DFT results

We ran rev-vdW-DF2 on the band of the symmetric C-H stretch of CH3 bonded to Si (one mode per cell) at the reacting site before the step SiH2CH3* → SiH* + CH4(g) (at two bonded surface atoms (Si-SiH2CH3 and Si-H)) on H/Si(110) (H-capped everywhere but the reacting site) (1.3 nm² cell) and found that its harmonic wavenumber is 2940 cm-1.
We ran PBEsol at r2SCAN's lattice on a carbon substitutional on nitrogen (C_N) in beta-Si3N4 (charge -1, Cs symmetry, local vibrational mode: the only one) (remark: may lie within the host's longitudinal optical band) and found that its harmonic wavenumber is 1159 cm-1.
We ran rev-vdW-DF2 on the band of the Si-O stretch of OH bonded to Si (mixed with the motion of the slab's own bonds; the higher in wavenumber of 2 such; 2 modes per cell) at the reacting site before the step O-H* + O-Hf(C5H5)(NMe2)2* → (O)2Hf(C5H5)(NMe2)* + HNMe2 (earlier: HfCp(NMe2)3 binds at O-H and loses NMe2 as HNMe2) on amorphous SiO2 with 4.1 OH per nm² (1.5 nm² cell) (remark: such values missed their lab check in r2SCAN+rVV10; one small patch, and a learned potential made the glass) and found that its harmonic wavenumber (intensity-weighted mean) is 974 cm-1.
We ran r²SCAN on the gallium–hydrogen complex (Ga_Al–H_i) in alpha-Al2O3 (R-3c) (charge +1, C1 symmetry, local vibrational mode: the 3rd highest of 3, a bend or wag of H across its bond to O) (remark: may lie within the host's longitudinal optical band) and found that its harmonic wavenumber is 929 cm-1 and its harmonic wavenumber (¹⁸O in place of ¹⁶O at an O 0.99 Å from the defect's H) is 924 cm-1.
We ran r2SCAN+rVV10 on the band of the Ge-O stretch of OH bonded to Ge (one mode per cell) at the reacting site after the step O-H* + Hf(NEtMe)4 → O-Hf(NEtMe)3* + HNEtMe on 2×1-reconstructed (100) face of germanium with each row consisting of identically oriented OH–Ge–Ge–H dimers (1.3 nm² cell) (remark: the product may have lower forms) and found that its harmonic wavenumber is 665 cm-1 and its harmonic wavenumber with D in place of H is 656 cm-1.
When the band of the torsion of OH bonded to Hf (mixed with the bend of OH bonded to two Hf; one mode per cell) at the reacting site after the step (O)2HfCl2* + H2O → (O)2HfCl(OH)* + HCl (earlier: HfCl4 binds at O-H and loses Cl as HCl, then the grafted group loses Cl as HCl to another O-H) on hydroxylated (-111) surface of monoclinic HfO2 with 2.3 terminal OH/nm² and 2.3 bridging OH/nm² (1.3 nm² cell) is calculated with r2SCAN+rVV10 (remark: such values missed their lab check in r2SCAN+rVV10; the product may have lower forms), the harmonic wavenumber is 520 cm-1 and the harmonic wavenumber with D in place of H is 398 cm-1.
We ran PBEsol on the band of the O-H stretch of hydrogen-bonded OH2 bonded to Ga (the 3rd highest in wavenumber of 5 such; one mode per cell) on GaN(0001), with OH on three in four of the top Ga atoms and H2O on the rest (1.0 nm² cell) (remark: the slab has an unscreened polarization field) and found that its harmonic wavenumber is 2606 cm-1.
When gaseous IrHF2 (name: difluorohydridoiridium) is calculated with ωB97X-D3(BJ), the harmonic wavenumber (mode 1 of 6 in ascending order) is 181 cm-1, the harmonic wavenumber (mode 2 of 6 in ascending order) is 223 cm-1, the harmonic wavenumber (mode 3 of 6 in ascending order) is 612 cm-1, the harmonic wavenumber (mode 4 of 6 in ascending order) is 703 cm-1, the harmonic wavenumber (mode 5 of 6 in ascending order) is 705 cm-1 and the harmonic wavenumber (mode 6 of 6 in ascending order) is 2417 cm-1.
When the band of the Si-O stretch of OH bonded to Si (mixed with the motion of the slab's own bonds; 2 modes per cell) at the reacting site before the step O-H* + SiMe3(NMe2) → O-SiMe3* + HNMe2 on fully OH-covered Si-face 4H-SiC(0001) surface (one OH on each surface Si) (1.0 nm² cell) is calculated with r2SCAN+rVV10 (remark: an idealized termination), the harmonic wavenumber (intensity-weighted mean) is 869 cm-1 and the harmonic wavenumber with D in place of H is 868 cm-1.
When the band of the in-plane vibration of H bonded to three Mo (the lower in wavenumber of 2 such; one mode per cell) at the reacting site before the step F* + H* → HF (earlier: HF dissociates at a bond to H) on adsorbate-free Mo(110) (1.1 nm² cell) is calculated with rev-vdW-DF2 (remark: such values missed their lab check in r2SCAN+rVV10), the harmonic wavenumber is 760 cm-1.
We ran PBEsol on the band of the bend of OH bonded to three Zn (the higher in wavenumber of 2 such; 4 modes per cell) at the reacting site before the step O-H* + MoO2Cl2 → O-MoO2Cl* + HCl on hydroxyl-covered wurtzite-type ZnO(0001) with 5.6 bridged OH groups per nm² (1.1 nm² cell) (remark: such values missed their lab check in r2SCAN+rVV10; the slab has an unscreened polarization field) and found that its harmonic wavenumber (intensity-weighted mean) is 579 cm-1.